Calculated properties

GaAlS3 [P-3m1] / r²SCAN+rVV10 / mass per unit volume: 3.21 g/cm3 / decomposition energy (negative if stable): 25 meV atom⁻¹ / energy of cohesion: 4.22 eV/atom
Cs2AgSeCl [Cmc2_1] / optB86b-vdW / mass per unit volume: 4.77 g/cm3 / decomposition energy (negative if stable): 52 meV atom⁻¹
AlRuSi14N32 [P1] / r²SCAN / mass per unit volume: 4.47 g/cm3 / decomposition energy (negative if stable): 442 meV atom⁻¹ / energy of cohesion: 5.26 eV/atom
AuCu3-type LuPt3 / r²SCAN / mass per unit volume: 18.98 g/cm3 / decomposition energy (negative if stable): -173 meV atom⁻¹ / energy of cohesion: 6.46 eV/atom / total DOS at the Fermi energy: 0.74 per eV per atom
Zr3NbMoMnGe3 [Immm] / r²SCAN / mass per unit volume: 7.57 g/cm3 / decomposition energy (negative if stable): 33 meV atom⁻¹ / energy of cohesion: 5.57 eV/atom / total DOS at the Fermi energy: 0.35 per eV per atom
CaNiPt4 [Cmmm] / r²SCAN / mass per unit volume: 14.18 g/cm3 / energy of cohesion: 5.45 eV/atom / total DOS at the Fermi energy: 0.68 per eV per atom
BaCdSe2 [Pnma] / LAK / mass per unit volume: 5.26 g/cm3
Er6PtI10 [P-1] / r²SCAN+rVV10 / mass per unit volume: 6.68 g/cm3 / decomposition energy (negative if stable): -18 meV atom⁻¹